Computed values

We ran r2SCAN on PbNb5Se8 (space group C2/m) and found that its net spin magnetic moment including spin–orbit interaction is 0.19 μB per formula unit.
When Sc2Ni3Al (space group P63/mmc) is calculated with r2SCAN, the elastic constant C11 is 258 GPa, the elastic constant C12 is 65.7 GPa, the elastic constant C13 is 83.8 GPa, the elastic constant C33 is 249 GPa and the elastic constant C44 is 38.8 GPa.
We ran r2SCAN+rVV10 on Ca4LaTe5 (space group I4/mmm) and found that its average partial charge on calcium by Bader partitioning is 1.47 e, its average partial charge on lanthanum by Bader partitioning is 1.54 e and its average partial charge on tellurium by Bader partitioning is -1.48 e.
When KCdZnBr5 (space group C2/c) is calculated with r2SCAN+rVV10, the Bader volume averaged over K sites is 22.4 Å³, the Bader volume averaged over Cd sites is 17.3 Å³, the Bader volume averaged over Zn sites is 13.8 Å³ and the Bader volume averaged over Br sites is 38.6 Å³.